DFT (PBEsol) gives RbLiGe2 (Imm2) an enthalpy of formation of 0.2 eV per atom.